DFT results

tetragonal Ti2Fe (I4/mcm, tetragonal); r2SCAN; heat of formation 0.0 eV per atom